Computed values

According to r2SCAN0, rock-salt MgS has an electronic permittivity of 4.66. Experiment gives it an electronic permittivity of 5.1 (rock salt).
At the PBE+D3 level, celestine (SrSO4) [Pnma] shows an electronic permittivity of 2.81.